First-principles data

YCu₂Al (R3̄m, #166); DFT-PBEsol; lowest zone-center optical phonon frequency (negative if imaginary) 119.7 cm-1; 300 K lattice-scattering resistivity in the basal plane 11.70 μΩ cm; phonon resistivity ρph parallel to c at T = 300 K 27.23 μΩ cm; λe-ph 0.300; electron mean free path at 300 K 9.932 nm
Rb2ZrBr6 (Fm-3m); DFT-r2SCAN; length of lattice vector a 10.77 Å; mass per unit volume 3.943 g cm⁻³; avg. NN distance rNN 2.894 Å
lead(II) titanate (Pnma, #62), on the lattice of CaTiO3; DFT-r2SCAN; highest phonon frequency at q = 0 for the cell used in the calculation 912.9 cm-1
Zr₂InN (P6₃/mmc, #194); rev-vdW-DF2; DOS within ~0.2 eV of EF 0.413 states/eV per atom
Cs₂NaIrCl₆ (P3̄m1, #164); DFT-PBEsol; elastic stiffness constant C13 0.98 GPa; elastic stiffness constant C33 17.85 GPa; elastic stiffness constant C44 3.75 GPa; Voigt-Reuss-Hill Poisson ratio ν_VRH 0.215; aggregate compressional wave velocity VP 2.095 km s⁻¹; polycrystalline shear wave velocity 1.262 km s⁻¹
Cd₂Hg₃ZnS₆ (Cm, #8); WC; V/N 24.6 Å³ per atom
Rb₂Be₂Br₅Cl (Cm, #8); DFT-PBEsol; average high-frequency dielectric constant 2.861; n_avg (long-wavelength limit, mean over directions) 1.692
CoPt3O6 (Cmmm); DFT-HSE06 (remark: not the ground state); V/N 11.0 Å³ per atom
Ge₃Si₅ (P4̄m2, #115), +3.6% biaxial strain in the (110) plane; DFT-r2SCAN; V/N 21.9 Å³ per atom
chromium silicon tritelluride (R3̄, #148), +2.4% uniaxial strain along [1-100], other dimensions held; PET-OMat-S+D3(BJ) (machine-learned potential); lowest zone-center optical phonon frequency (negative if imaginary) 78.65 cm-1
BaCo₂Ge₂ (I4/mmm, #139); MACE-MPA-0 (machine-learned potential); lowest zone-center optical phonon frequency (negative if imaginary) 92.28 cm-1
Mo₂RuAl (Immm, #71); WC; formation enthalpy -0.28 eV atom⁻¹
ZrNb3C4 (Pm-3m); WC; DOS within ~0.2 eV of EF 0.334 states/eV per atom
ZrPtZn (P-62m); DFT-r2SCAN; lowest zone-center optical phonon frequency (negative if imaginary) 90.90 cm-1
Ge₄Te₄SSe₃ (Cm, #8); rVV10 (remark: without LO-TO splitting); top zone-centre optical mode 285 cm-1
Ba₂AlIn₃Se₄Te₄ (Pm, #6); DFT-r2SCAN; formation enthalpy -1.14 eV atom⁻¹
PtCuAg₂ (P4mm, #99); MACE-MPA-0 (machine-learned potential) (remark: without LO-TO splitting); top zone-centre optical mode 191 cm-1
HgAlAsSe (R3m, #160); DFT-HSE06; theoretical E_gap 1.10 eV
SrNiSeO₆ (P312, #149), at 6 GPa; B3PW91; theoretical lowest direct band-gap energy E_dir 3.420 eV
Mg₃ZrAg₄ (P4/mmm, #123); DFT (LDA); V/N 17.7 Å³ per atom
SrBi2ZrO6 (R3), at 4 GPa; DFT-r2SCAN; length of lattice vector a 5.982 Å; lattice constant c 14.59 Å; mass per unit volume 7.636 g cm⁻³; avg. NN distance rNN 2.175 Å; shortest O–neighbor distance in the first coordination shell 2.050 Å; maximum first-shell bond length around oxygen 2.389 Å
barium dioxide (Cmcm, #63); DFT-PBEsol; lattice constant c 5.164 Å; mass per unit volume 4.706 g cm⁻³; avg. NN distance rNN 1.853 Å; shortest O–neighbor distance in the first coordination shell 1.475 Å; maximum first-shell bond length around oxygen 1.475 Å; vs experiment: BaO2 (tetragonal, I4/mmm): density = 5.43 g/cm³
MoFe₂ScN (P4/mmm, #123); optB88-vdW; DOS within ~0.4 eV of EF 0.914 states/eV per atom; highest spin moment of any atom 1.709 Bohr magnetons
Se₂S (C2, #5), +1% biaxial strain in the (010) plane; r2SCAN+rVV10 (remark: doubtful: it relaxed to a cell whose proportions differ from the given one's by over 8%); V/N 26.2 Å³ per atom